{"formula": "CuAuAl2Se4", "sg": "I-4", "xc": "WC", "remark": "doubtful: it includes the strain energy of another functional's geometry", "energy of mixing from CuAlSe2 and AuAlSe2 in the I-42d structure [meV/atom]": 2.160}